According to r2SCAN, ordered PdIn0.5Al0.5 (P4/mmm) has a lowest optical phonon at the zone centre (negative if imaginary) of 86.91 cm⁻¹.

According to mBEEF, the lutetium aluminum silicide LuAl2Si2 (P-3m1) (+0.8% biaxial strain in the (0001) plane) has a density of states within about 0.2 eV of the Fermi level of 0.271 states/eV per atom, an energy relative to the unstrained cell of 1.492 meV/atom and a mean in-plane stress, positive in tension of 2.020 GPa.

According to r2SCAN, ordered BeS0.5Se0.5 (I-42d) (+1.6% uniaxial strain along [100]) has a computed smallest direct gap of 3.209 eV.

At the PBEsol level, intermetallic CuSn4 (Ccce) (+1% uniaxial strain along [010]) shows a longest distance from Cu to its first shell of neighbours of 2.770 Å and a mean transverse strain of -0.174 %.

According to r2SCAN, Rb2K2Sr3CaBi4 (Fmm2) (remark: doubtful) has a hole mass (harmonic mean over directions) of 1.080 m_e.

According to r2SCAN, CuAgZnGeS4 (I-4) (on the lattice of CuAgZnSnS4) has a mean distance to the nearest neighbour of 2.347 Å and a mean distance from the Ge site to its 4 nearest neighbours of 2.288 Å.

According to r2SCAN, CsGeF3 (R3c) has a volume of 21.9 Å³ per atom.

According to LAK, intermetallic ZrIr2Li (P4/mmm) (remark: doubtful) has a mean Fermi velocity of 4.511 10⁵ m/s.

According to HSE06, AgCaScF6 (P3) has an elastic constant C33 of 154.4 GPa, an elastic constant C44 of 44.52 GPa, a Poisson's ratio (Hill average) of 0.329, a longitudinal speed of sound in a polycrystal of 5.539 km/s, a transverse speed of sound in a polycrystal of 2.796 km/s and an elastic Debye temperature of 408.6 K.

At the HSE06 level, intermetallic V4Cr (R-3m) (at 12 GPa) shows a density of states within about 0.2 eV of the Fermi level of 0.848 states/eV per atom.

At the rigid-ion Morse (force field) level, the barium cobalt oxide Ba2CoO3 (Immm) (remark: doubtful: it relaxed to a cell whose proportions differ from the given one's by over 8%) shows a lowest optical phonon at the zone centre (negative if imaginary) of 61.34 cm⁻¹.

According to HSE06, intermetallic LaPdNi4 (Cmmm) (remark: doubtful) has a lowest optical phonon at the zone centre (negative if imaginary) of 67.20 cm⁻¹.